Formula, Symmetry, Case, Theory, Result
Mg₄SiGeO₈, F4̄3m, -, LDA, volume 9.5 Å³/atom
Au₃Ag intermetallic, Cmmm, -, r²SCAN, density of states within about 0.4 eV of the Fermi level 0.281 states/eV per atom
CdZn₃S₃Se, P3m1, -, HLE16, calculated smallest direct gap 2.789 eV
actinium sesquioxide, P3̄m1, P = 16 GPa, HSE06+BSE, refractive index at 589 nm with excitons 2.245
AlSCl, R3m, -, DSH, calculated band gap 6.02 eV
scandium hafnium telluride Sc₂HfTe₄, Cmmm, -, r2SCAN+SOC, calculated band gap 0.00 eV
Ti₄CN₃, Pmmm, keeping the Zr₄CN₃ lattice, r²SCAN, mean distance to the nearest neighbour 2.286 Å; mean distance from the Ti site to its 6 nearest neighbours 2.310 Å
A15 Ta3Au, Pm-3n, -, GGA-PBEsol, density of states within about 0.2 eV of the Fermi level 1.402 states/eV per atom; shear modulus (Hill average) 75.44 GPa; Young's modulus (Hill average) 203.2 GPa; elastic constant C11 423.6 GPa; elastic constant C12 119.5 GPa; elastic constant C44 45.24 GPa